DFT results

Within r2SCAN+rVV10, C2 Sc1 Y3 [C2/m] is found to have an electronic density of states at the Fermi level N(E_F) of 0.41 per eV per atom.